Simulation summary

Q: What does GFN1-xTB (tight binding) give for Ti3MoC3N in R3m?
A: The average volume per atom is 10 A^3/atom.

Measurements on unstrained GaCuS2 (chalcopyrite, I-42d) find a band gap of 2.4 eV (300 K).
Q: What does GW (G0W0 from HSE06) give for chalcopyrite GaCuS2 (+0.75% (001) biaxial strain)?
A: The calculated Eg^dir is 2.096 eV.

Task: estimate the PET-OMAD-S (machine-learned potential) result for orthorhombic AgCu in Pmmn.
Answer: average volume per atom 14 A^3/atom

Q: What does DFT-LDA give for rhombohedral ordered Cs0.8K0.2H in R-3m (remark: doubtful: it includes the strain energy of another functional's geometry)?
A: The E_f is -0.3 eV atom⁻¹.

Task: estimate the r²SCAN result for monoclinic Nb3TaPN3 in Cm.
Answer: N(E) within ~0.2 eV of EF 0.045 states/eV per atom

Task: estimate the HSE result for monoclinic AgCu2Ir2 in C2/m.
Answer: average volume per atom 14 A^3/atom

Task: estimate the HSE result for InZr2Ti in P4/mmm.
Answer: N(E) within ~0.2 eV of EF 0.797 states/eV per atom and Fermi velocity averaged over the Fermi surface 3.446 10⁵ m/s

Q: What does HSE give for Zr2VIn in P4/mmm (remark: without LO-TO splitting)?
A: The highest Γ-point phonon frequency is 216 cm-1.

Q: What does r²SCAN give for cubic Al2Sc6CN in Fm-3m (-1.2% axial strain in the [111] direction)?
A: The electron-phonon resistivity at 300 K is 22 uOhm cm.

Task: estimate the SevenNet-l3i5+D3(BJ) (machine-learned potential) result for monoclinic Al2Ga3InP4As2 in Cm.
Answer: Hill shear modulus 34.98 GPa, Young's modulus (Voigt–Reuss–Hill average) 90.51 GPa, max. Γ phonon freq. (computed cell) 423.7 cm-1, alloy formation enthalpy from the Cm parent compounds Ga2AlP2As and In2AlP2As 7.773 meV/atom, Poisson's ratio (Voigt–Reuss–Hill average) 0.294 and Vickers hardness (empirical model) 5.282 GPa

Task: estimate the DFT-LDA result for tetragonal B2NP in P-4m2.
Answer: incompressibility 243 GPa

Q: What does WC give for tetragonal ZnBaSi3 in I-4m2?
A: The calculated band-gap energy is 0.0 eV.

Q: What does SCAN give for zinc-blende MgTe (sheared by +4.5% between the [001] and [110] axes)?
A: The E_strain is 4.080 meV/atom and the shear stress τ is 0.854 GPa.

Experimentally, BeSe (adamantine, F-43m) has a band gap of 4.3 eV (300 K).
Task: estimate the QSGW result for tetragonal BeSe in P4_2/mnm.
Answer: calculated band-gap energy 4.4 eV

Q: What does HSE give for triclinic Ag2CaSiSe3S in P1 (remark: doubtful: the cell and its end members may not have kept one structure)?
A: The alloy formation enthalpy from the I222 parent compounds CaAg2SiSe4 and CaAg2SiS4 is -1.100 meV/atom.

Q: What does DFT-LDA give for Ca4BiSeSI in I-4m2?
A: The average volume per atom is 28 A^3/atom.

Task: estimate the r²SCAN result for RbK2TlBr4 in P2/m (+2.4% biaxial strain in the (001) plane).
Answer: first-shell Rb bond distance (max.) 3.430 angstrom and (001) out-of-plane strain -2.972 %

Task: estimate the r²SCAN+D3(BJ) result for monoclinic As2Se3 in P21/c (-2% uniaxial strain along [001]) (remark: without LO-TO splitting).
Answer: highest Γ-point phonon frequency 286 cm-1

Q: What does r²SCAN give for trigonal HgSnS2 in P-3m1?
A: The mh* (harmonic average over directions) is 0.529 m₀.

Task: estimate the GGA-PBEsol result for AuIrSe2 in R-3m (remark: without LO-TO splitting).
Answer: highest Γ-point phonon frequency 280 cm-1

Task: estimate the DFT-LDA result for ZrPtS3Te in P3m1 (-1% biaxial strain in the (0001) plane).
Answer: average volume per atom 21 A^3/atom

Q: What does r²SCAN+rVV10 give for monoclinic PdSeO3 in P2_1/m (-0.8% (001) biaxial strain) (remark: without LO-TO splitting)?
A: The highest Γ-point phonon frequency is 777 cm-1.

Q: What does GGA-PBEsol give for tetragonal TlBa2SbO6 in I4/m (pressurized to 4 GPa)?
A: The lowest optical-branch frequency at the BZ center (negative for an imaginary mode) is 46.27 cm-1.

Task: estimate the MEAM (force field) result for trigonal Cu2Ni in P-3m1 (+0.75% axial strain in the [11-20] direction).
Answer: lowest optical-branch frequency at the BZ center (negative for an imaginary mode) 101.3 cm-1